Calculated properties

crystal	symmetry	method	result
tetragonal Ni6AgAl	P4/mmm	DFT (r2SCAN)	plasma frequency ωp 5.01 eV; Fermi velocity vF (rms) 3.95 ×10⁵ m/s; resistivity–mean free path product (ρλ) 9.50 ×10⁻¹⁶ Ω m²; ħω_p,min 4.84 eV; highest plasma frequency ωp in any direction 5.09 eV; resistivity–mean free path product along the best axis 9.31 ×10⁻¹⁶ Ω m²
monoclinic Li4PtRhO6	C2	DFT (r2SCAN)	Rh-projected spin moment magnitude from a calculation with spin-orbit coupling 0.47 μ_B